Computed values

PBEsol+DMFT gives the (111) surface of elemental iron [Fm-3m, cubic] (t_film = 9.8 Å) a maximum dynamically screened moment of a d shell in the paramagnetic state of 0.963 Bohr magnetons, a max. d-shell μ_inst of 2.088 Bohr magnetons and a m*/m_band of 2.087.